Calculated properties

formula, symmetry, functional, result
Gd8Rh5C12, C2/m, r2SCAN, mean net atomic charge of Gd from Bader analysis 1.72 e; mean net atomic charge of Rh from Bader analysis -0.56 e; mean net atomic charge of C from Bader analysis -0.91 e
Ba₅HB₃O₉, C222₁, r2SCAN, mean net atomic charge of Ba from Bader analysis 1.60 e; mean net atomic charge of H from Bader analysis -0.74 e; mean net atomic charge of B from Bader analysis 2.38 e; mean net atomic charge of O from Bader analysis -1.60 e
ordered K₀.₅Li₀.₅FeI₄, C2/m, r2SCAN+U+rVV10, mean net atomic charge of K from Bader analysis 0.86 e; mean net atomic charge of Li from Bader analysis 0.91 e; mean net atomic charge of Fe from Bader analysis 1.16 e; mean net atomic charge of I from Bader analysis -0.51 e
EuCaTe₂, R-3m, r2SCAN+rVV10, mean net atomic charge of Ca from Bader analysis 1.47 e; mean net atomic charge of Eu from Bader analysis 1.40 e; mean net atomic charge of Te from Bader analysis -1.44 e
GaMnCr₄, C2/m, r2SCAN, mean net atomic charge of Cr from Bader analysis 0.13 e; mean net atomic charge of Mn from Bader analysis 0.03 e; mean net atomic charge of Ga from Bader analysis -0.53 e
Pd₆AgYO₈, Pm-3, r2SCAN, mean net atomic charge of Ag from Bader analysis 0.70 e; mean net atomic charge of Y from Bader analysis 2.22 e; mean net atomic charge of Pd from Bader analysis 0.85 e; mean net atomic charge of O from Bader analysis -1.00 e
Au₆PdTi₂, C2/m, r2SCAN, mean net atomic charge of Ti from Bader analysis 1.52 e; mean net atomic charge of Pd from Bader analysis -0.31 e; mean net atomic charge of Au from Bader analysis -0.45 e
Ga₄IrNiSc₂, Amm2, r2SCAN, mean net atomic charge of Sc from Bader analysis 1.60 e; mean net atomic charge of Ni from Bader analysis -0.91 e; mean net atomic charge of Ir from Bader analysis -1.77 e; mean net atomic charge of Ga from Bader analysis -0.13 e
Sc3Ag4Ge4, Immm, r2SCAN, mean net atomic charge of Sc from Bader analysis 1.58 e; mean net atomic charge of Ag from Bader analysis -0.42 e; mean net atomic charge of Ge from Bader analysis -0.77 e
InTa₃, P4/mmm, r2SCAN, mean net atomic charge of Ta from Bader analysis 0.20 e; mean net atomic charge of In from Bader analysis -0.60 e
ThY₃Cs₃Te₈, R-3m, r2SCAN+rVV10, mean net atomic charge of Cs from Bader analysis 0.78 e; mean net atomic charge of Y from Bader analysis 1.88 e; mean net atomic charge of Th from Bader analysis 2.07 e; mean net atomic charge of Te from Bader analysis -1.25 e
C12H42Cl14N6Pb, P-1, r2SCAN+rVV10, mean net atomic charge of N from Bader analysis -1.14 e; mean net atomic charge of H from Bader analysis 0.26 e; mean net atomic charge of Pb from Bader analysis 1.28 e; mean net atomic charge of C from Bader analysis 0.20 e; mean net atomic charge of Cl from Bader analysis -0.56 e
HgLiI₃, Cmc2₁, r2SCAN+rVV10, mean net atomic charge of Li from Bader analysis 0.91 e; mean net atomic charge of Hg from Bader analysis 0.44 e; mean net atomic charge of I from Bader analysis -0.45 e
HgBiRbTe₃, Cmcm, r2SCAN+rVV10, mean net atomic charge of Rb from Bader analysis 0.80 e; mean net atomic charge of Bi from Bader analysis 0.88 e; mean net atomic charge of Hg from Bader analysis 0.07 e; mean net atomic charge of Te from Bader analysis -0.58 e
Ni₉La₂Ca, R-3m, r2SCAN, mean net atomic charge of Ca from Bader analysis 1.34 e; mean net atomic charge of La from Bader analysis 1.16 e; mean net atomic charge of Ni from Bader analysis -0.41 e
C₁₂H₁₂CoN₈O₂, P2₁/c, r2SCAN+rVV10, mean net atomic charge of Co from Bader analysis 1.36 e; mean net atomic charge of C from Bader analysis 0.25 e; mean net atomic charge of O from Bader analysis -1.18 e; mean net atomic charge of N from Bader analysis -0.52 e; mean net atomic charge of H from Bader analysis 0.17 e
TiTe, P-6m2, r2SCAN, mean net atomic charge of Ti from Bader analysis 1.21 e; mean net atomic charge of Te from Bader analysis -1.21 e
PtRh₃Sr₂As₄, P-4m2, r2SCAN, mean net atomic charge of Sr from Bader analysis 1.41 e; mean net atomic charge of Rh from Bader analysis -0.42 e; mean net atomic charge of Pt from Bader analysis -0.64 e; mean net atomic charge of As from Bader analysis -0.23 e
Ga₅Sr₅Si, P-6m2, r2SCAN, mean net atomic charge of Sr from Bader analysis 1.26 e; mean net atomic charge of Ga from Bader analysis -0.78 e; mean net atomic charge of Si from Bader analysis -2.40 e
Sc3RuPd2, P4/mmm, r2SCAN, mean net atomic charge of Sc from Bader analysis 1.56 e; mean net atomic charge of Ru from Bader analysis -1.71 e; mean net atomic charge of Pd from Bader analysis -1.48 e
BaTe₃O₈, C2/c, r2SCAN, mean net atomic charge of Ba from Bader analysis 1.67 e; mean net atomic charge of Te from Bader analysis 2.75 e; mean net atomic charge of O from Bader analysis -1.24 e
Al₅Pd₆Sc, Cmmm, r2SCAN, mean net atomic charge of Sc from Bader analysis 1.63 e; mean net atomic charge of Pd from Bader analysis -1.67 e; mean net atomic charge of Al from Bader analysis 1.67 e
FeCo2, C2/m, r2SCAN, mean net atomic charge of Fe from Bader analysis 0.20 e; mean net atomic charge of Co from Bader analysis -0.10 e
Ta2FePtSn2, I-42d, r2SCAN, mean net atomic charge of Ta from Bader analysis 1.27 e; mean net atomic charge of Fe from Bader analysis -0.93 e; mean net atomic charge of Pt from Bader analysis -1.87 e; mean net atomic charge of Sn from Bader analysis 0.13 e
ZnPd₂RhSc₄, R-3m, r2SCAN, mean net atomic charge of Sc from Bader analysis 1.57 e; mean net atomic charge of Rh from Bader analysis -1.81 e; mean net atomic charge of Pd from Bader analysis -1.72 e; mean net atomic charge of Zn from Bader analysis -1.02 e
Co₂NdBaO₅, P4/mmm, r2SCAN+U, mean net atomic charge of Ba from Bader analysis 1.57 e; mean net atomic charge of Nd from Bader analysis 2.20 e; mean net atomic charge of Co from Bader analysis 1.38 e; mean net atomic charge of O from Bader analysis -1.31 e
AgRb₂ICl₄, C2/c, r2SCAN+rVV10, mean net atomic charge of Rb from Bader analysis 0.87 e; mean net atomic charge of Ag from Bader analysis 0.55 e; mean net atomic charge of I from Bader analysis 0.35 e; mean net atomic charge of Cl from Bader analysis -0.66 e
PaAg₂Tl₃Se₆, C2/m, r2SCAN+rVV10, mean net atomic charge of Tl from Bader analysis 0.54 e; mean net atomic charge of Ag from Bader analysis 0.42 e; mean net atomic charge of Pa from Bader analysis 2.13 e; mean net atomic charge of Se from Bader analysis -0.76 e
CsNBr, P-3m1, r2SCAN+rVV10, mean net atomic charge of Cs from Bader analysis 0.85 e; mean net atomic charge of N from Bader analysis -0.02 e; mean net atomic charge of Br from Bader analysis -0.82 e
Mg₄ScSr, F-43m, r2SCAN, mean net atomic charge of Sr from Bader analysis 1.16 e; mean net atomic charge of Sc from Bader analysis 0.83 e
CsVO2(NO3)2, P212121, r2SCAN, mean net atomic charge of Cs from Bader analysis 0.95 e; mean net atomic charge of V from Bader analysis 2.30 e; mean net atomic charge of N from Bader analysis 0.89 e; mean net atomic charge of O from Bader analysis -0.63 e
AuNi₃Y₂Ge₄, P-4m2, r2SCAN, mean net atomic charge of Y from Bader analysis 1.75 e; mean net atomic charge of Ni from Bader analysis -0.47 e; mean net atomic charge of Au from Bader analysis -0.93 e; mean net atomic charge of Ge from Bader analysis -0.29 e